Within hybrid DFT (HSE06), Co4In4Sn2BiSb (space group Pm) (remark: doubtful: it includes the strain energy of another functional's geometry) is found to have an energy of mixing from Co2In2SnSb and Co2In2SnBi in the R3m structure of 1.885 meV/atom.